formula & symmetry & case & theory & remark & result \\
\hline
montroydite (HgO) & Pnma & Mn substituting for Hg, 1 in 16 & PBEsol+DMFT & - & largest lasting moment of a d shell in the paramagnet 3.900 μB; largest instantaneous moment of a d shell 3.978 μB \\
ScFe4Ga4Al4 & I4/mmm & - & PBEsol+DMFT & - & largest lasting moment of a d shell in the paramagnet 0.924 μB; largest instantaneous moment of a d shell 1.884 μB \\
Ru2Co3 & P3m1 & - & PBEsol+DMFT & - & largest lasting moment of a d shell in the paramagnet 0.838 μB; largest instantaneous moment of a d shell 1.650 μB \\
TaCrB4 & P6/mmm & (11-20)-oriented surface, slab thickness = 4.6 Å & PBEsol+DMFT & - & largest lasting moment of a d shell in the paramagnet 0.236 μB; largest instantaneous moment of a d shell 1.933 μB; mass enhancement of the quasiparticles 1.167 \\
Mn3P & - & (001) film, approximately 9 Å thick, with Cr on the outermost Mn sites & PBEsol+DMFT & - & largest lasting moment of a d shell in the paramagnet 2.847 μB; largest instantaneous moment of a d shell 3.156 μB \\
Co8Ga7Ni & Cmmm & middle pair & PBEsol+DMFT & - & largest lasting moment of a d shell in the paramagnet 0.297 μB; largest instantaneous moment of a d shell 1.399 μB \\
Ge3N4 & P31c & niobium atom occupying a germanium lattice site (Nb_{Ge}) (site 2 of 2), on 1 of 12 sublattice sites & PBEsol+DMFT & - & largest lasting moment of a d shell in the paramagnet 0.832 μB; largest instantaneous moment of a d shell 1.599 μB \\
K2TiRuO6 & Fm-3m & - & PBEsol+DMFT & - & largest lasting moment of a d shell in the paramagnet 0.764 μB; largest instantaneous moment of a d shell 1.840 μB \\
KFeO3 & R-3m & - & PBEsol+DMFT & - & largest lasting moment of a d shell in the paramagnet 0.924 μB; largest instantaneous moment of a d shell 2.037 μB; mass enhancement of the quasiparticles 2.045 \\
monoclinic AlNbO4 & - & manganese atom occupying a niobium lattice site (Mn_{Nb}), on 1 of 6 sublattice sites & PBEsol+DMFT & - & largest lasting moment of a d shell in the paramagnet 2.377 μB; largest instantaneous moment of a d shell 2.742 μB \\
Sc3Ir2Co & Cmmm & (010)-oriented surface, slab thickness = 20.1 Å & PBEsol+DMFT & - & largest lasting moment of a d shell in the paramagnet 0.818 μB; largest instantaneous moment of a d shell 1.554 μB; mass enhancement of the quasiparticles 1.487 \\
KFeTi2O6 & C2/c & N substituting for O (site 3 of 3), 1 in 24 & PBEsol+DMFT & not the ground state & largest lasting moment of a d shell in the paramagnet 4.608 μB; largest instantaneous moment of a d shell 4.647 μB \\
VCrMnGe & F-43m & - & PBEsol+DMFT & - & largest lasting moment of a d shell in the paramagnet 0.806 μB; largest instantaneous moment of a d shell 2.135 μB; mass enhancement of the quasiparticles 1.813 \\
Cs2Ni3S4 & Fmmm & - & PBEsol+DMFT & - & largest lasting moment of a d shell in the paramagnet 0.016 μB; largest instantaneous moment of a d shell 0.955 μB \\
TbNi2P2 & I4/mmm & (100) surface, 5.7 Å film & PBEsol+DMFT & - & largest lasting moment of a d shell in the paramagnet 0.060 μB; largest instantaneous moment of a d shell 0.984 μB; mass enhancement of the quasiparticles 1.166 \\
cubic perovskite BaMoO3 & Pm-3m & Ca substituting for Mo, 1 in 8 & PBEsol+DMFT & - & largest lasting moment of a d shell in the paramagnet 1.149 μB; largest instantaneous moment of a d shell 1.987 μB \\
MnIr4 & I4/m & (110) surface, 8.5 Å film & PBEsol+DMFT & not the ground state & largest lasting moment of a d shell in the paramagnet 3.268 μB; largest instantaneous moment of a d shell 3.513 μB \\
ZrMn6AlIn4Sn & P-6m2 & - & PBEsol+DMFT & - & largest lasting moment of a d shell in the paramagnet 3.277 μB; largest instantaneous moment of a d shell 3.496 μB \\
ErNiC2 & Amm2 & lutetium atom occupying an erbium lattice site (Lu_{Er}), Lu doping level: 25% & PBEsol+DMFT & - & largest lasting moment of a d shell in the paramagnet 0.032 μB; largest instantaneous moment of a d shell 1.060 μB \\
CoCN2 & P63/mmc & - & PBEsol+DMFT & - & largest lasting moment of a d shell in the paramagnet 0.396 μB; largest instantaneous moment of a d shell 1.369 μB \\
VMo2TaS8 & P-6m2 & neutral Ta-on-Mo antisite, 36-atom cell & PBEsol+DMFT & - & largest lasting moment of a d shell in the paramagnet 0.568 μB; largest instantaneous moment of a d shell 1.838 μB \\
Ti8CN4 & R-3m & - & PBEsol+DMFT & - & largest lasting moment of a d shell in the paramagnet 0.133 μB; largest instantaneous moment of a d shell 1.558 μB \\
C38-type MnAlGe & - & lithium atom occupying a germanium lattice site (Li_{Ge}), on 1 of 8 sublattice sites & PBEsol+DMFT & - & largest lasting moment of a d shell in the paramagnet 1.981 μB; largest instantaneous moment of a d shell 2.591 μB \\
CaTi2O4 & Cmcm & Sc substituting for Ca, 1 in 6 & PBEsol+DMFT & - & largest lasting moment of a d shell in the paramagnet 0.520 μB; largest instantaneous moment of a d shell 1.469 μB \\